DFT results

| compound | space group | method | remark | BeCdGeO₄–BeCdGeS₄ mixing energy (I4̄ endmembers as reference) [meV/atom] |
|---|---|---|---|---|
| BeCdGeS₂O₂ | C2, #5 | r²SCAN+D3(BJ) | doubtful: it includes the strain energy of another functional's geometry | 35.61 |